compound	system	method	remark	out-of-plane polar cation–anion displacement δz in cation plane 1 [Å]	out-of-plane polar cation–anion displacement δz in cation plane 2 [Å]	out-of-plane polar cation–anion displacement δz in cation plane 3 [Å]	out-of-plane polar cation–anion displacement δz in cation plane 4 [Å]	out-of-plane polar cation–anion displacement δz in cation plane 5 [Å]	out-of-plane polar cation–anion displacement δz in cation plane 6 [Å]
a shorted capacitor of wurtzite Al0.67Sc0.33N (0001) between N-ended TaN(111) electrodes	8 cation planes thick, ordered alloy with zigzag chains of the rarer cation, rock-salt TaN strained to fit the film, abrupt single-domain model, planes counted from the interface that the polarization points away from	r2SCAN+rVV10	not checked against measurements; the electrode is strained by up to 5.4%; an electrode reconstructed	0.44	0.51	0.51	0.51	0.51	0.51
tetragonal (P4mm) BaTiO₃(001) sandwiched between short-circuited Pt(001) electrodes	17 cation planes thick, ending in BaO, fcc Pt strained to fit the film, abrupt single-domain model, planes counted from the interface that the polarization points away from	r2SCAN+rVV10	not checked against measurements	0.35	0.13	0.16	0.16	0.15	0.16
a shorted capacitor of polar (Pca21) Hf0.5Zr0.5O2 (111) between Ru(0001) electrodes	6 cation planes thick, ordered alloy, hcp Ru strained to fit the film, abrupt single-domain model, polarization counted from cubic fluorite, with 1/2 O added and 1/2 H added for each outermost cation at its top interface, polarized away from the top interface, planes counted from the interface that the polarization points away from	r2SCAN+rVV10	not checked against measurements	0.16	0.15	0.16	0.16	0.16	0.20
tetragonal (P4mm) PbTiO₃(001) sandwiched between short-circuited Pt(001) electrodes	17 cation planes thick, ending in TiO2, fcc Pt strained to fit the film, abrupt single-domain model, planes counted from the interface that the polarization points away from	r2SCAN+rVV10	not checked against measurements	0.27	0.41	0.32	0.43	0.32	0.43
shorted capacitor of wurtzite Al0.67Sc0.33N (0001) on Ti-ended TiN(111) and under Al(111)	8 cation planes thick, ordered alloy with zigzag chains of the rarer cation, rock-salt TiN and fcc Al strained to fit the film, abrupt single-domain model, polarized away from the top interface, planes counted from the interface that the polarization points away from	r2SCAN+rVV10	not checked against measurements; the bottom electrode is strained by up to 5.6%; an electrode reconstructed	0.51	0.53	0.53	0.53	0.53	0.53
P4mm PbTiO₃(001) ferroelectric capacitor with SrO-terminated SrRuO₃(001) top and bottom electrodes in short circuit	17 cation planes thick, ending in TiO2, cubic perovskite SrRuO3 strained to fit the film, abrupt single-domain model, with Al in place of all the outermost cations at its top interface, polarized toward the top interface, reached by spontaneous reversal from the opposite polarity, planes counted from the interface that the polarization points away from	r2SCAN+rVV10	not checked against measurements	0.31	0.36	0.29	0.37	0.29	0.37
wurtzite AlN(0001) slab between two IrAl(110) contacts held at equal potential	8 cation planes thick, CsCl-type IrAl strained to fit the film, abrupt single-domain model, polarized from bottom to top, with one N moved from the film's outermost layer into the electrode at the bottom interface, one per 83 Å², neutral cell, planes counted from the interface that the polarization points away from	r2SCAN+rVV10	not checked against measurements; the electrode is strained by up to 5.8%; an electrode reconstructed	0.54	0.59	0.59	0.59	0.59	0.59
polar Pca2_1 Hf₀.₅Zr₀.₅O₂(001) slab between the (110) faces of two molybdenum electrodes shorted together	8 cation planes thick, ordered alloy, bcc Mo strained to fit the film, abrupt single-domain model, polarization counted from cubic fluorite, with 1/2 O added and 1/2 H added for each outermost cation at its top interface, polarized away from the top interface, planes counted from the interface that the polarization points away from	r2SCAN+rVV10	not checked against measurements	0.25	0.26	0.28	0.28	0.28	0.28
Pca2_1 ZrO₂(111) ferroelectric capacitor with N-terminated VN(111) electrodes under short-circuit boundary conditions	t = 6 cation layers, B1 VN strain-matched to the film, abrupt monodomain model, P = 0 for cubic fluorite, P pointing from the first layer to the last	r2SCAN+rVV10	not checked against measurements; the electrode is strained by up to 6.5%; an electrode reconstructed	0.17	0.18	0.19	0.19	0.18	0.10
a shorted capacitor of tetragonal (P4mm) BaTiO3 (001) between VN(001) electrodes	17 cation planes thick, ending in TiO2, rock-salt VN strained to fit the film, abrupt single-domain model, planes counted from the interface that the polarization points away from	r2SCAN+rVV10	not checked against measurements	0.17	0.11	0.15	0.13	0.14	0.12
a shorted capacitor of polar (Pca21) Hf0.5Zr0.5O2 (111) between Rh(111) electrodes	6 cation planes thick, ordered alloy, fcc Rh strained to fit the film, abrupt single-domain model, polarization counted from cubic fluorite, polarized from bottom to top, with one O vacancy just under cation plane 2 from the bottom (by its place in the cubic fluorite), on a site that is fourfold in the bulk, one per 45 Å², neutral cell, planes counted from the interface that the polarization points away from	r2SCAN+rVV10	not checked against measurements; the defect is spread over several sites	-0.18	0.12	0.18	0.19	0.19	0.25
short-circuited Re/wz-Al₀.₆₇Sc₀.₃₃N/Re heterostructure with all layers (0001)-oriented	8 cation planes thick, ordered alloy with zigzag chains of the rarer cation, hcp Re strained to fit the film, abrupt single-domain model, planes counted from the interface that the polarization points away from	r2SCAN+rVV10	not checked against measurements	0.53	0.50	0.51	0.51	0.51	0.51